Compound  Functional  Remark  D(0 K) [eV]
gas-phase dissociation BCl2(NMe2)⁺ → BCl(NMe2)⁺ + Cl  ωB97M-V//ωB97X-D3(BJ)  not checked against measurements  2.42